First-principles data

formula & symmetry & system & functional & remark & result & measured \\
\hline
ZnCu$_2$GeTe$_4$ & No. 121 & uniaxially strained by -4.5% along [110] & HISS & - & calculated energy gap 0.46 eV & - \\
CsInBr3 & Imm2 & -4.5% biaxial strain in the (001) plane & DFT (r2SCAN) & - & atomic volume 42.0 Å³/atom & - \\
Ga2AlAs3 & Cmc21 & - & DFT (r2SCAN) & - & formation energy per atom -0.50 eV/atom & - \\
ZrTe2 & R-3m & - & BEEF-vdW & without LO-TO splitting & highest phonon wavenumber at q = 0 (without LO–TO splitting) 203 cm^-1 & - \\
Zr5Ag & P4/mmm & - & PET-MAD-S 1.6 (machine-learned potential) & - & second-order elastic constant C$_{44}$ 52.88 GPa; Poisson's ratio (Hill) 0.351; v$_L$ (polycrystal) 4.077 km s⁻¹; transverse sound velocity v$_t$ of the polycrystalline aggregate 1.952 km s⁻¹; Debye characteristic temperature from elastic data 231.6 K & - \\
MnFr$_2$I$_2$Cl$_4$ & No. 139 & - & TASK & - & net magnetic moment μ 0.33 Bohr magnetons per atom & - \\
CdInGaSe2Te2 & C2 & -2.4% uniaxial strain along [001] & DFT (PBEsol) & without LO-TO splitting & highest phonon wavenumber at q = 0 (without LO–TO splitting) 234 cm^-1 & - \\
TaSc$_6$SbO$_2$ & No. 225 & - & r2SCAN+rVV10 & - & formation energy per atom -1.46 eV/atom & - \\
V$_2$Hf$_2$CN$_2$ & No. 44 & - & DFT (PBEsol) & without LO-TO splitting & highest phonon wavenumber at q = 0 (without LO–TO splitting) 687 cm^-1 & - \\
ZnAgCaSi$_2$ & No. 119 & - & OFR2 & - & formation energy per atom -0.33 eV/atom & - \\
SnCuMg$_2$ & No. 123 & at the lattice parameters of Mg$_2$AuSn & hybrid DFT (HSE06) & - & D(E) averaged from about 0.2 eV below to about 0.2 eV above E$_F$ 0.340 states/eV per atom & - \\
silicon carbide & No. 44 & - & hybrid DFT (HSE06) & - & calculated lowest direct bandgap 1.141 eV & SiC (3C, F-43m): smallest direct gap 6.0 eV (298 K) \\
Cu$_4$Hg & No. 87 & uniaxially strained by -1% along [110] & PET-OMat-S (machine-learned potential) & without LO-TO splitting & highest phonon wavenumber at q = 0 (without LO–TO splitting) 185 cm^-1 & - \\
AlCa$_2$NaS$_4$ & No. 121 & - & MACE-MPA-0 (machine-learned potential) & - & lowest zone-center optical phonon frequency (negative if imaginary) 85.68 cm^-1 & - \\
TaLaMg$_2$O$_6$ & No. 148 & - & DFT (PBEsol) & - & lowest zone-center optical phonon frequency (negative if imaginary) 74.15 cm^-1; orientationally averaged electronic relative permittivity ε$_r$,∞ 4.347; orientationally averaged refractive index in the long-wavelength limit 2.085; birefringence Δn (n$_e$ − n$_o$) 0.055 & - \\
InAu$_9$Sb$_2$ & No. 164 & - & DFT (r2SCAN) & - & atomic volume 19.2 Å³/atom & - \\
Ga$_5$BAs$_6$ & No. 25 & - & PET-OMAD-S+D3(BJ) (machine-learned potential) & - & formation energy per atom -0.16 eV/atom & - \\
HfHgI$_6$ & No. 148 & - & DFT (r2SCAN) & - & hole effective mass (harmonic mean over directions) 0.758 m₀; second-order elastic constant C$_{11}$ 26.67 GPa; second-order elastic constant C$_{12}$ 13.64 GPa; second-order elastic constant C$_{13}$ 12.65 GPa; second-order elastic constant C$_{33}$ 40.69 GPa & - \\
LuH$_2$Se$_2$Cl & No. 11 & - & hybrid DFT (HSE06) & - & formation energy per atom -1.08 eV/atom & - \\
Ga5AlSb6 & C222 & - & DFT (PBEsol) & - & transverse sound velocity v$_t$ of the polycrystalline aggregate 2.405 km s⁻¹; Debye characteristic temperature from elastic data 260.0 K & - \\
In$_2$ZnSiO$_6$ & No. 146 & - & DFT (PBEsol) & - & lowest zone-center optical phonon frequency (negative if imaginary) 106.8 cm^-1; orientationally averaged electronic relative permittivity ε$_r$,∞ 4.551; orientationally averaged refractive index in the long-wavelength limit 2.133; birefringence Δn (n$_e$ − n$_o$) -0.071 & - \\
Mn$_2$Sr$_2$OTe$_2$F$_2$ & No. 139 & - & DFT (PBEsol) & - & highest spin moment of any atom 3.785 Bohr magnetons & - \\
Ba4HfSnO8 & Cmmm & - & hybrid DFT (HSE06) & - & calculated energy gap 4.98 eV & - \\
GaInY$_4$N$_6$ & No. 10 & - & DFT (r2SCAN) & - & formation energy per atom -1.27 eV/atom & - \\